Simulation summary

crystal & symmetry & case & lab value & functional & E$_{f}$ [eV/atom] \\
\hline
MnPd$_{3}$ & P6$_{3}$/mmc & - & - & DFT-r2SCAN & -0.34 \\
As$_2$O$_6$SbTl & P$\bar{3}$m1, #164 & - & - & r2SCAN+rVV10 & -1.27 \\
LuHfTi2Ge2 & P4/nmm & - & - & DFT-r2SCAN & -0.74 \\
ZnMnS$_{2}$ & I$\bar{4}$2d & - & - & DFT-r2SCAN & -1.04 \\
strontium molybdate(IV) & C2/m & - & SrMoO3 (Pm-3m): formation enthalpy = -306 kcal/mol (298 K) & r2SCAN+U & -2.63 \\
Li$_{3}$Ca$_{4}$Zn$_{5}$ & P$\bar{6}$m2 & - & - & DFT-r2SCAN & -0.18 \\
Mn2CoH5 & I4mm & - & - & r2SCAN+rVV10 & -0.11 \\
HfNiOs$_{2}$ & P4/mmm & - & - & DFT-r2SCAN & -0.20 \\
CaMnAsF & P4/nmm & - & - & DFT-r2SCAN & -2.18 \\
Hf4B2O11 & C2 & - & - & DFT-PBE & -3.11 \\
KV$_{2}$O$_{2}$F$_{5}$ & I4/mmm & - & - & r2SCAN+rVV10 & -3.03 \\
cubic K2TeCl6 & Fm-3m & - & - & r2SCAN+rVV10 & -1.51 \\
LuRuB$_{2}$ & Pnma & - & - & DFT-r2SCAN & -0.71 \\
Li$_{2}$CuAuO$_{4}$ & Cmme & - & - & DFT-r2SCAN & -1.08 \\
SrZn$_{2}$ & Cmcm & spin-paired calculation & - & DFT-r2SCAN & -0.02 \\
CsBaCl$_{3}$ & Imma & - & - & DFT-PBE & -2.36 \\